First-principles data

r2SCAN gives In3Al2As2NP2 (Cm) an average distance between each N atom and its closest neighbour of 1.889 Å and an average distance between each As atom and its closest neighbour of 2.464 Å.

r2SCAN gives Sr4PN3 (Cm) an average distance between each N atom and its closest neighbour of 1.684 Å and an average distance between each P atom and its closest neighbour of 2.921 Å.